Calculated properties

[HSE06] SnSi3 (Cmcm): DOS near EF (about ±0.2 eV) = 0.069 states/eV per atom
[HSE06] beta-ZrSi (Cmcm), under biaxial strain of +2% in the (010) plane: DOS near EF (about ±0.2 eV) = 0.228 states/eV per atom, E(ε) − E(0) = 14.87 meV/atom, average in-plane stress (tensile positive) = 6.527 GPa
[WC] Mg5Sr (P6/mmm): DOS near EF (about ±0.2 eV) = 0.506 states/eV per atom
[PBEsol] AlAu2Y (Fm-3m), constrained to the ZrAu2Al lattice: DOS near EF (about ±0.2 eV) = 0.400 states/eV per atom, average band velocity magnitude at EF = 7.933 10⁵ m/s